DFT results

a-GaZnO (Ga:Zn = 2:1), O atom (neighbours Ga at 1.77 Å (which has 3 O), Ga at 1.93 Å (5 O), Ga at 2.08 Å (5 O); 2.64 Å from the defect) at an O vacancy (charge +1; the missing O was bonded to 2 Ga and 1 Zn; nearest metals Ga at 1.7 Å, Ga at 1.7 Å, Zn at 2.1 Å, Zn at 3.6 Å and Zn at 3.8 Å) by HSE06 on r2SCAN geometries (remark: not checked against measurements; a learned potential made the glass; this form is never the stable one in HSE06) -> ¹⁷O a_iso -18.1 MHz, smallest-magnitude principal component of the oxygen-17 hyperfine interaction -4.7 MHz, intermediate-magnitude principal value of the ¹⁷O hyperfine tensor -5.4 MHz, largest-magnitude principal value of the ¹⁷O hyperfine tensor -44.2 MHz
a-GaZnO (Ga:Zn = 5:1), O atom (neighbours Ga at 1.86 Å (which has 4 O), Ga at 1.99 Å (3 O), Ga at 2.15 Å (5 O), Ga at 2.20 Å (5 O); 3.99 Å from the defect) at an O vacancy holding one H (charge 0; as H on metal; the missing O was bonded to 2 Ga and 1 Zn; nearest metals Ga at 1.6 Å, Zn at 2.1 Å, Ga at 2.8 Å, Ga at 3.1 Å and Ga at 3.2 Å) by r²SCAN (remark: not checked against measurements; a learned potential made the glass; this form is never the stable one in HSE06) -> ¹⁷O a_iso -85.0 MHz, smallest-magnitude principal component of the oxygen-17 hyperfine interaction -75.0 MHz, intermediate-magnitude principal value of the ¹⁷O hyperfine tensor -76.0 MHz, largest-magnitude principal value of the ¹⁷O hyperfine tensor -105 MHz
amorphous InGaZnO4 generated with a cooling rate of 270 K/ps, O atom (neighbours Ga at 1.88 Å (which has 4 O), Zn at 2.11 Å (5 O), In at 2.19 Å (5 O), In at 2.19 Å (4 O); 4.16 Å from the defect) at an O vacancy holding one H (charge 0; as H on metal; the missing O was bonded to 2 In and 1 Zn; nearest metals In at 2.0 Å, Zn at 2.1 Å, In at 2.6 Å, Ga at 3.2 Å and Ga at 3.3 Å) by LAK on r2SCAN geometries (remark: not checked against measurements; a learned potential made the glass; it may ionize in a larger cell; this form is never the stable one in HSE06) -> ¹⁷O a_iso -88.0 MHz, smallest-magnitude principal component of the oxygen-17 hyperfine interaction -79.0 MHz, intermediate-magnitude principal value of the ¹⁷O hyperfine tensor -79.0 MHz, largest-magnitude principal value of the ¹⁷O hyperfine tensor -106 MHz
a-InGaO (In:Ga = 1:2), O atom (neighbours Ga at 1.87 Å (which has 4 O), Ga at 1.89 Å (3 O), Ga at 1.92 Å (5 O); 3.05 Å from the defect) at an O vacancy with one H 2.5 Å away (charge 0; as H on metal; the missing O was bonded to 1 In and 3 Ga; the metals nearest to the vacant site are Ga at 1.8 Å, Ga at 2.0 Å, Ga at 2.3 Å, In at 2.6 Å and Ga at 3.2 Å) by LAK on r2SCAN geometries (remark: not checked against measurements; a learned potential made the glass; this form is never the stable one in HSE06) -> ¹⁷O a_iso -43.1 MHz, smallest-magnitude principal component of the oxygen-17 hyperfine interaction -34.7 MHz, intermediate-magnitude principal value of the ¹⁷O hyperfine tensor -34.9 MHz, largest-magnitude principal value of the ¹⁷O hyperfine tensor -59.6 MHz
non-crystalline In–Ga–Zn oxide with [In]:[Ga]:[Zn] = 2:1:2, O atom (neighbours Ga at 1.79 Å (which has 3 O), Zn at 1.91 Å (4 O), In at 2.15 Å (5 O); 2.91 Å from the defect) at an O vacancy with one H 3.8 Å away (charge 0; as H on metal; the missing O was bonded to 2 In and 1 Zn; the metals nearest to the vacant site are Zn at 1.6 Å, Ga at 1.8 Å, Zn at 2.2 Å, Zn at 3.1 Å and In at 3.1 Å) by r²SCAN (remark: not checked against measurements; a learned potential made the glass; this form is never the stable one in HSE06) -> ¹⁷O a_iso -43.2 MHz, smallest-magnitude principal component of the oxygen-17 hyperfine interaction -30.2 MHz, intermediate-magnitude principal value of the ¹⁷O hyperfine tensor -30.5 MHz, largest-magnitude principal value of the ¹⁷O hyperfine tensor -68.9 MHz
amorphous In-Ga-Zn oxide (In:Ga:Zn = 2:1:3), O atom (neighbours Zn at 1.96 Å (which has 3 O), Zn at 2.01 Å (4 O), In at 2.21 Å (5 O), In at 2.23 Å (5 O); 3.14 Å from the defect) at an O vacancy with one H 3.5 Å away (charge 0; as H on metal; the missing O was bonded to 1 Ga and 3 Zn; the metals nearest to the vacant site are Zn at 1.6 Å, Zn at 2.0 Å, Zn at 2.0 Å, Zn at 2.2 Å and Zn at 3.2 Å) by LAK on r2SCAN geometries (remark: not checked against measurements; a learned potential made the glass; this form is never the stable one in HSE06) -> ¹⁷O a_iso -44.9 MHz, smallest-magnitude principal component of the oxygen-17 hyperfine interaction -35.8 MHz, intermediate-magnitude principal value of the ¹⁷O hyperfine tensor -36.2 MHz, largest-magnitude principal value of the ¹⁷O hyperfine tensor -62.6 MHz
non-crystalline In–Ga–Zn oxide with [In]:[Ga]:[Zn] = 1:4:1, O atom (neighbours Ga at 1.83 Å (which has 4 O), Ga at 1.86 Å (3 O), Ga at 1.89 Å (4 O); 4.01 Å from the defect) at an O vacancy holding one H (charge 0; as H on metal; the missing O was bonded to 1 In, 1 Ga and 1 Zn; nearest metals Zn at 2.3 Å, Ga at 2.4 Å, In at 2.6 Å, Ga at 2.9 Å and Zn at 3.1 Å) by LAK on r2SCAN geometries (remark: not checked against measurements; a learned potential made the glass; this form is never the stable one in HSE06) -> ¹⁷O a_iso -63.1 MHz, smallest-magnitude principal component of the oxygen-17 hyperfine interaction -50.0 MHz, intermediate-magnitude principal value of the ¹⁷O hyperfine tensor -50.2 MHz, largest-magnitude principal value of the ¹⁷O hyperfine tensor -89.1 MHz
non-crystalline In–Ga–Zn oxide with [In]:[Ga]:[Zn] = 4:2:3, O atom (neighbours Ga at 1.93 Å (which has 5 O), Zn at 1.94 Å (4 O), Ga at 2.03 Å (5 O), In at 2.29 Å (4 O); 3.26 Å from the defect) at an O vacancy holding one H (charge 0; as H on metal; the missing O was bonded to 3 In; nearest metals In at 2.1 Å, In at 2.2 Å, In at 2.3 Å, Ga at 3.0 Å and Zn at 3.4 Å) by r²SCAN (remark: not checked against measurements; a learned potential made the glass; it may ionize in a larger cell; this form is never the stable one in HSE06) -> ¹⁷O a_iso -131 MHz, smallest-magnitude principal component of the oxygen-17 hyperfine interaction -120 MHz, intermediate-magnitude principal value of the ¹⁷O hyperfine tensor -120 MHz, largest-magnitude principal value of the ¹⁷O hyperfine tensor -152 MHz
non-crystalline In–Ga–Zn oxide with [In]:[Ga]:[Zn] = 3:1:2, O atom (neighbours Ga at 1.88 Å (which has 3 O), Ga at 1.90 Å (4 O), Ga at 1.95 Å (4 O); 2.96 Å from the defect) at an O vacancy with one H 2.2 Å away (charge 0; as H on metal; the missing O was bonded to 2 In and 1 Ga; the metals nearest to the vacant site are Ga at 1.7 Å, In at 2.0 Å, In at 2.4 Å, Ga at 3.4 Å and Zn at 3.5 Å) by HSE06 on r2SCAN geometries (remark: not checked against measurements; a learned potential made the glass; this form is never the stable one in HSE06) -> ¹⁷O a_iso -45.9 MHz, smallest-magnitude principal component of the oxygen-17 hyperfine interaction -37.2 MHz, intermediate-magnitude principal value of the ¹⁷O hyperfine tensor -37.7 MHz, largest-magnitude principal value of the ¹⁷O hyperfine tensor -62.8 MHz
amorphous In-Ga oxide (In:Ga = 3:1), O atom (neighbours In at 2.06 Å (which has 5 O), In at 2.07 Å (5 O), In at 2.14 Å (5 O); 1.8 Å from the defect) at an O vacancy with one H 3.2 Å away (charge 0; as H on metal; the missing O was bonded to 4 In; the metals nearest to the vacant site are In at 1.9 Å, In at 2.0 Å, In at 2.4 Å, In at 3.8 Å and In at 3.8 Å) by r²SCAN (remark: not checked against measurements; a learned potential made the glass; it may ionize in a larger cell; this form is never the stable one in HSE06) -> ¹⁷O a_iso -46.8 MHz, smallest-magnitude principal component of the oxygen-17 hyperfine interaction -40.5 MHz, intermediate-magnitude principal value of the ¹⁷O hyperfine tensor -41.2 MHz, largest-magnitude principal value of the ¹⁷O hyperfine tensor -58.6 MHz
amorphous In-Zn oxide (In:Zn = 2:1), O atom (neighbours Zn at 2.00 Å (which has 4 O), In at 2.08 Å (3 O), In at 2.10 Å (4 O); 3.73 Å from the defect) at an O vacancy holding one H (charge 0; as H on metal; the missing O was bonded to 2 In and 2 Zn; nearest metals Zn at 1.8 Å, Zn at 2.1 Å, In at 2.5 Å, In at 2.8 Å and In at 3.1 Å) by HSE06 on r2SCAN geometries (remark: not checked against measurements; a learned potential made the glass; it may ionize in a larger cell; this form is never the stable one in HSE06) -> ¹⁷O a_iso -75.0 MHz, smallest-magnitude principal component of the oxygen-17 hyperfine interaction -59.0 MHz, intermediate-magnitude principal value of the ¹⁷O hyperfine tensor -59.0 MHz, largest-magnitude principal value of the ¹⁷O hyperfine tensor -107 MHz
a-GaZnO (Ga:Zn = 1:2), O atom (neighbours Ga at 1.84 Å (which has 3 O), Ga at 1.94 Å (5 O), Zn at 2.12 Å (4 O); 2.99 Å from the defect) at an O vacancy (charge +1; the missing O was bonded to 3 Ga and 1 Zn; nearest metals Ga at 1.7 Å, Ga at 1.9 Å, Ga at 2.3 Å, Zn at 2.4 Å and Ga at 3.1 Å) by LAK on r2SCAN geometries (remark: not checked against measurements; a learned potential made the glass; this form is never the stable one in HSE06) -> ¹⁷O a_iso -27.1 MHz, smallest-magnitude principal component of the oxygen-17 hyperfine interaction -16.6 MHz, intermediate-magnitude principal value of the ¹⁷O hyperfine tensor -17.2 MHz, largest-magnitude principal value of the ¹⁷O hyperfine tensor -47.4 MHz
amorphous In-Ga-Zn oxide (In:Ga:Zn = 1:1:2), O atom (neighbours Zn at 1.90 Å (which has 4 O), Zn at 1.94 Å (4 O), Zn at 2.06 Å (4 O), In at 2.28 Å (4 O); 3.19 Å from the defect) at an O vacancy with one H 4.7 Å away (charge 0; as H on metal; the missing O was bonded to 1 In and 2 Zn; the metals nearest to the vacant site are In at 1.6 Å, Zn at 2.2 Å, Zn at 2.4 Å, Zn at 3.1 Å and Ga at 3.4 Å) by LAK on r2SCAN geometries (remark: not checked against measurements; a learned potential made the glass; it may ionize in a larger cell; this form is never the stable one in HSE06) -> ¹⁷O a_iso -63.9 MHz, smallest-magnitude principal component of the oxygen-17 hyperfine interaction -49.7 MHz, intermediate-magnitude principal value of the ¹⁷O hyperfine tensor -49.8 MHz, largest-magnitude principal value of the ¹⁷O hyperfine tensor -92.0 MHz
amorphous In-Ga-Zn oxide (In:Ga:Zn = 2:3:1), O atom (neighbours Ga at 1.86 Å (which has 4 O), Ga at 1.95 Å (5 O), In at 2.13 Å (4 O); 3.25 Å from the defect) at an O vacancy holding one H (charge 0; as H on metal; the missing O was bonded to 2 In and 2 Ga; nearest metals Ga at 2.0 Å, Ga at 2.0 Å, In at 2.5 Å, In at 2.5 Å and In at 3.5 Å) by r²SCAN (remark: not checked against measurements; a learned potential made the glass; this form is never the stable one in HSE06) -> ¹⁷O a_iso -54.1 MHz, smallest-magnitude principal component of the oxygen-17 hyperfine interaction -44.4 MHz, intermediate-magnitude principal value of the ¹⁷O hyperfine tensor -44.9 MHz, largest-magnitude principal value of the ¹⁷O hyperfine tensor -72.9 MHz
a-GaZnO (Ga:Zn = 1:1), O atom (neighbours Ga at 1.84 Å (which has 3 O), Ga at 1.84 Å (4 O), Ga at 1.92 Å (5 O); 3.07 Å from the defect) at an O vacancy (charge +1; the missing O was bonded to 2 Ga and 1 Zn; nearest metals Ga at 1.6 Å, Ga at 2.0 Å, Zn at 2.4 Å, Zn at 3.1 Å and Zn at 3.2 Å) by HSE06 on r2SCAN geometries (remark: not checked against measurements; a learned potential made the glass; this form is never the stable one in HSE06) -> ¹⁷O a_iso -47.1 MHz, smallest-magnitude principal component of the oxygen-17 hyperfine interaction -34.7 MHz, intermediate-magnitude principal value of the ¹⁷O hyperfine tensor -35.5 MHz, largest-magnitude principal value of the ¹⁷O hyperfine tensor -71.3 MHz
non-crystalline In–Ga–Zn oxide with [In]:[Ga]:[Zn] = 5:1:6, O atom (neighbours Zn at 1.95 Å (which has 4 O), Zn at 2.07 Å (3 O), In at 2.24 Å (5 O), In at 2.30 Å (6 O); 2.66 Å from the defect) at an O vacancy with one H 2.7 Å away (charge 0; as H on metal; the missing O was bonded to 1 In and 3 Zn; the metals nearest to the vacant site are Zn at 1.9 Å, Zn at 2.0 Å, In at 2.2 Å, Zn at 2.2 Å and Zn at 3.1 Å) by LAK on r2SCAN geometries (remark: not checked against measurements; a learned potential made the glass; it may ionize in a larger cell; this form is never the stable one in HSE06) -> ¹⁷O a_iso -43.3 MHz, smallest-magnitude principal component of the oxygen-17 hyperfine interaction -37.8 MHz, intermediate-magnitude principal value of the ¹⁷O hyperfine tensor -38.4 MHz, largest-magnitude principal value of the ¹⁷O hyperfine tensor -53.6 MHz
non-crystalline In–Ga–Zn oxide with [In]:[Ga]:[Zn] = 5:1:3, O atom (neighbours Ga at 1.79 Å (which has 3 O), In at 2.04 Å (4 O), Zn at 2.09 Å (3 O); 1.66 Å from the defect) at an O vacancy holding one H (charge 0; as H on metal; the missing O was bonded to 1 Ga and 2 Zn; nearest metals Zn at 1.6 Å, Zn at 2.0 Å, Ga at 2.3 Å, In at 3.1 Å and Ga at 3.4 Å) by LAK on r2SCAN geometries (remark: not checked against measurements; a learned potential made the glass; it may ionize in a larger cell; this form is never the stable one in HSE06) -> ¹⁷O a_iso -66.8 MHz, smallest-magnitude principal component of the oxygen-17 hyperfine interaction -52.9 MHz, intermediate-magnitude principal value of the ¹⁷O hyperfine tensor -53.8 MHz, largest-magnitude principal value of the ¹⁷O hyperfine tensor -93.7 MHz